{"compound": "C₁₃H₁₈O₆", "space_group": "C2", "method": "r2SCAN + spin-orbit coupling", "VB spin splitting [meV]": 0.00, "SOC-induced conduction-band spin splitting [meV]": 0.00}
{"compound": "Al₂SiTe₆", "space_group": "C2/c", "method": "r2SCAN + spin-orbit coupling", "VB spin splitting [meV]": 0.00, "k-linear spin-splitting coefficient of the valence band [eV Å]": 0.00, "SOC-induced conduction-band spin splitting [meV]": 0.00, "conduction-band spin-splitting coefficient α [eV Å]": 0.00}
{"compound": "C₁₄H₁₆Cl₂N₄O₄", "space_group": "C2/c", "method": "r2SCAN + spin-orbit coupling", "VB spin splitting [meV]": 0.00, "k-linear spin-splitting coefficient of the valence band [eV Å]": 0.00, "SOC-induced conduction-band spin splitting [meV]": 0.00, "conduction-band spin-splitting coefficient α [eV Å]": 0.00}
{"compound": "C₄H₂N₂O₂STl₂", "space_group": "P2₁/c", "method": "r2SCAN + spin-orbit coupling", "VB spin splitting [meV]": 0.00, "k-linear spin-splitting coefficient of the valence band [eV Å]": 0.00, "SOC-induced conduction-band spin splitting [meV]": 0.00, "conduction-band spin-splitting coefficient α [eV Å]": 0.00}